First-principles data

Formula; Space group; Theory; Heat of formation [eV per atom]
Cu3TaS3Te; R3m; r2SCAN meta-GGA; -0.64
Sc3Ga2Al2N7; R3m; DFT (PBEsol); -1.27
BaB2HfO6; R-3; mBEEF; -3.28
V3Al; Pm-3n; r2SCAN+SOC; -0.16